DFT results

| Compound | Space group | System | Theory | Result |
|---|---|---|---|---|
| IrNiGeSi | Pmc2<sub>1</sub> | -1% axial strain in the [010] direction | DFT (PBEsol) | longest distance from Ge to its first shell of neighbours 2.772 Å; mean transverse strain 0.389 % |
| Ni<sub>2</sub>GeSi | Pmn2<sub>1</sub> | (010)-plane biaxial strain: -1% | DFT (PBE) | longest distance from Ge to its first shell of neighbours 2.777 Å; strain normal to the (010) plane 1.020 % |
| Sn<sub>2</sub>SiGe<sub>3</sub> | Imm2 | (001)-plane biaxial strain: +1% | DFT (PBEsol) | longest distance from Ge to its first shell of neighbours 2.632 Å; strain normal to the (001) plane -0.872 % |
| GeSiO<sub>4</sub> | Imm2 | at 7.5 GPa | r2SCAN meta-GGA | longest distance from Ge to its first shell of neighbours 1.741 Å; change in volume -17.07 % |
| Ge4S3Se5 | C2 | +1% biaxial strain in the (001) plane | DFT (PBE) | longest distance from Ge to its first shell of neighbours 2.401 Å; strain normal to the (001) plane -0.239 % |
| Sn<sub>4</sub>Ge<sub>3</sub> | C2/m | at 6 GPa | DFT (PBE) | longest distance from Ge to its first shell of neighbours 3.440 Å; change in volume -9.924 % |
| PtNiGe2 | P21/m | -1% biaxial strain in the (001) plane | DFT (PBE) | longest distance from Ge to its first shell of neighbours 2.834 Å; strain normal to the (001) plane 1.157 % |
| GeSi<sub>2</sub>N<sub>4</sub> | Cc | (001)-plane biaxial strain: -2% | DFT (PBE) | longest distance from Ge to its first shell of neighbours 1.844 Å; strain normal to the (001) plane 1.177 % |
| GeSc4SnTe8 | C222, No. 21 | +2% biaxial strain parallel to (001) | DFT (PBE) | longest distance from Ge to its first shell of neighbours 3.111 Å; strain normal to the (001) plane -1.400 % |
| SnGeO2S2 | Cmmm | at 8 GPa | DFT (PBE) | longest distance from Ge to its first shell of neighbours 1.962 Å; change in volume -6.704 % |
| Sn<sub>3</sub>GeSi<sub>2</sub>N<sub>8</sub> | C2 | +0.8% axial strain in the [010] direction | DFT (PBE) | longest distance from Ge to its first shell of neighbours 1.913 Å; mean transverse strain -0.322 % |
| TiCr<sub>2</sub>Ge<sub>6</sub> | C222 | - | DFT (PBE) | longest distance from Ge to its first shell of neighbours 2.796 Å |